Computed values

BiSbSe3, 2D form | r²SCAN (remark: doubtful) | ionisation energy: 5.93 eV
rock-salt tantalum(IV) carbide (Fm-3m, cubic), uniaxial strain ∥ [111]: +1% | rev-vdW-DF2 | density of states within about 0.2 eV of the Fermi energy: 0.322 states/eV per atom | Fermi velocity averaged over the Fermi surface: 9.373 10⁵ m/s | energy relative to the unstrained structure: 1.378 meV/atom | uniaxial tensile stress (negative in compression): 4.126 GPa
B2NSb (P-3m1) | r²SCAN (remark: doubtful: it includes the strain energy of another functional's geometry) | ΔHf: 0.52 eV/atom
PtCu3Al8 (C222, orthorhombic), (100)-plane biaxial strain: -1% | EAM (force field) | energy relative to the unstrained structure: 0.980 meV/atom | average in-plane stress (σxx + σyy)/2 (tensile > 0): -0.979 GPa